A (100) film of InBi (about 12 Å thick) was studied in WC (remark: doubtful), where its density of states within about 0.2 eV of the Fermi level equals 0.538 states/eV per atom.
the (110) β-SrSi2 surface (space group I4_1/amd) (4.7 Å film) was studied in PBE+D3, where its work function equals 3.10 eV.
orthorhombic Mn1 O4 V1 (space group Cmmm) was studied in r²SCAN, where its density of states within about 0.2 eV of the Fermi level equals 0.250 states/eV per atom, its spin polarisation near the Fermi level equals 98.36 % and its largest spin moment on one atom equals 2.639 μB.
Within optB86b-vdW, a neutral Mo interstitial in WMoS4 (space group P-3m1) (48-atom cell) (remark: doubtful: the moment doesn't fit the electron count, so bands are partly filled on this k-mesh) is found to have a net spin moment of the cell of 0.845 μB and a largest spin moment on one atom of 0.276 μB.
orthorhombic Sc1 Sn2 V1 (space group Pmn2_1) was studied in PBEsol, where its theoretical band gap equals 0.00 eV.
Within PBE, the (100) tetragonal Ag1 Cl5 Li4 surface (space group I4/mmm) (7.5 Å film) is found to have an ionization energy of 6.27 eV.
The (001) surface of open-framework Si (Si24) (space group Cmcm) (6.3 Å film, hydrogen-capped) was studied in PBEsol, where its surface energy relative to the bulk and H2 molecules equals 0.097 J/m².
tetragonal Rh2 Si2 Th1 (space group I4/mmm) was studied in r2SCAN+SOC, where its density of states within about 0.2 eV of the Fermi level equals 0.495 states/eV per atom.